Within Boltzmann equation in PET-MAD, on a structure that the potential relaxed and DFT didn't, ordered Ga0.75Al0.25N (space group Pm) (temperature: 300) is found to have a proportion of lattice thermal conductivity due to interband phonon tunnelling at 300 K (Boltzmann transport, machine-learned interatomic potential) of 0.00 %, a four-phonon scattering rate normalized to the total rate for heat-carrying phonons at 300 K (BTE with MLP force constants) of 3.0 %, a MFP below which phonons contribute 50% of κ_lat at 300 K (ML potential, BTE) of 482.3 nm, a lattice thermal conductivity along the a axis at 300 K from the Boltzmann transport equation with a machine learning interatomic potential of 112.39 W m⁻¹ K⁻¹, a phononic thermal conductivity κ_ph parallel to the crystallographic b axis at 300 K from the BTE with a machine learning potential (MLP) of 150.02 W m⁻¹ K⁻¹ and a c-axis lattice thermal conductivity at 300 K from the Boltzmann transport equation with a machine-learned potential of 118.45 W m⁻¹ K⁻¹.
Mg3WO6 (space group R-3) (temperature: 300) was studied in Boltzmann equation in PET-MAD, on a structure that the potential relaxed and DFT didn't, where its proportion of lattice thermal conductivity due to interband phonon tunnelling at 300 K (Boltzmann transport, machine-learned interatomic potential) equals 22.68 %, its four-phonon scattering rate normalized to the total rate for heat-carrying phonons at 300 K (BTE with MLP force constants) equals 6.9 %, its MFP below which phonons contribute 50% of κ_lat at 300 K (ML potential, BTE) equals 18.1 nm, its lattice thermal conductivity along the a axis at 300 K from the Boltzmann transport equation with a machine learning interatomic potential equals 3.36 W m⁻¹ K⁻¹, its phononic thermal conductivity κ_ph parallel to the crystallographic b axis at 300 K from the BTE with a machine learning potential (MLP) equals 3.36 W m⁻¹ K⁻¹ and its c-axis lattice thermal conductivity at 300 K from the Boltzmann transport equation with a machine-learned potential equals 3.47 W m⁻¹ K⁻¹.